Simulation summary

the gas-phase dissociation GaBr3(PMe3)⁻ → GaBr2(PMe3)⁻ + Br by ωB97M-V//ωB97X-D3(BJ) (remark: not checked against measurements) => 0 K dissociation energy 2.31 eV
loss of one O atom from adsorbed CH3C(O)CHCCH to the Al/Ir-terminated IrAl(110) surface, leaving CH3CCHCCH* and O* by RPBE//rev-vdW-DF2 => ETS − EIS, with the adsorbed reactant as initial state 1.33 eV
V_Ge near the interface of Si0.75Ge0.25 grown pseudomorphically on Si(001), at a depth of 7.6 Å in the Si0.75Ge0.25 from interface 1, with 2 Ge + 2 Si as nearest neighbors by HISS (remark: one site in one model; a nearby site is lower; a lower state of another sort isn't counted; the same calculation in HSE06 missed its lab check) => effective Hubbard correlation energy U of the defect at charge -1 0.27 eV
interstitial N2 in amorphous Ga-Zn-O (Ga:Zn = 1:1), site: beside a void, form at q = 0: N2 molecule, metal bonds: none on either N, EC − EF = 0 eV, reference: N2(g) by DD-PBE0 (remark: a learned potential made the glass; not checked against measurements; without dispersion; one site in one model) => charged-state formation energy (q = 0) 1.39 eV
monoclinic (P21/c) ZrO2 with Sc on 6.25% of the cation sites and compensating vacancies on 1.56% of the O sites, stress-free, one quasi-random Zr30Sc2O63 cell by HSE06 (remark: not checked against measurements) => shortest lattice parameter of the pseudocubic cell 5.154 Å, intermediate edge length of the pseudocubic cell 5.189 Å, maximum pseudocubic lattice parameter 5.318 Å
process MoClBr4(g) + e⁻ → MoClBr3(g) + Br⁺(g) + 2e⁻ by CCSD(T)//ωB97X-D3(BJ) (remark: not checked against measurements; some of this molecule's thresholds have a large triples correction) => thermodynamic threshold (T = 0 K) 12.93 eV
CHC(O)O* + O* → CC(O)O* + OH* step on the (110) surface of Mo by harmonic transition-state theory on optB88-vdW//rev-vdW-DF2 (remark: the same calculation in rev-vdW-DF2 missed its lab check on barriers) => base-10 logarithm of the per-site forward rate constant in s⁻¹ at 200 °C and unit coverages -2.4, base-10 logarithm of the per-site forward rate constant in s⁻¹ at 300 °C and unit coverages 0.2, base-10 logarithm of the per-site forward rate constant in s⁻¹ at 400 °C and unit coverages 2.0, log10 of the reverse rate constant in s⁻¹ at 300 °C, per site at unit coverages 8.8
silver subfluoride (Ag2F) by RPBE + Boltzmann transport with electron-phonon scattering (remark: the same calculation in r2SCAN missed its lab check on Hall coefficients for a constant mean free path; so anisotropic that a polycrystal's value can lie far from the mean) => low-field ordinary Hall constant at 295 K for a field applied along the a direction (positive if hole-like) -6.10 ×10⁻¹⁰ m³/C, ordinary weak-field Hall coefficient at 295 K with the field along the c axis (negative for electron-like carriers) -2.82 ×10⁻¹⁰ m³/C, ordinary ⟨RH⟩ (295 K, B → 0, orientation average) -5.01 ×10⁻¹⁰ m³/C, μ_Hall (295 K, e-ph scattering only, from direction-averaged quantities) 17 cm²/Vs
porous methylated silica glass (SiCOH) containing two CH3 groups per three Si (modeled by Si27C18O45H54), reaction Si-O + HCl → Si-Cl + H-O of one molecule with one Si-O bond, product structure for one 1.62 Å bond taken as typical, between an attacked Si with 3 O and 1 C nearest neighbours and a leaving O with 2 Si at 150° to the bond by r²SCAN+rVV10 (remark: the glass is a bond-switching model) => Si–O distance (attacked atom to leaving atom) 3.27 Å, distance between the attacked Si and the Cl of the molecule 2.05 Å, d(Cl_molecule–H_transferred) 3.02 Å, distance between the leaving O and the transferred H 0.97 Å
gas-phase dissociation Ni(dmap)2⁺ → Ni(dmap)⁺ + dmap, dmap: 1-dimethylamino-2-propoxo by ωB97M-V//ωB97X-D3(BJ) (remark: not checked against measurements) => 0 K dissociation energy 4.53 eV
the gas-phase reaction SiH3(dmp) → SiH3 + dmp, dmp: 3-dimethylaminopropyl by ωB97M(2)//PBE0-D3(BJ) (remark: not checked against measurements) => enthalpy of bond dissociation at 298 K 368.0 kJ/mol
adsorbed N atom on the bare (110) surface of GaAs, coverage of 0.74 × 10¹⁴ cm⁻² by ωB97M-V//r²SCAN+rVV10 (remark: the same calculation in r2SCAN+rVV10 missed its lab check; a bond of the surface opens) => adsorption energy, defined as E(adsorbate/surface) − E(surface) − E(free adsorbate) -3.18 eV, adsorption energy relative to ½ N2 1.82 eV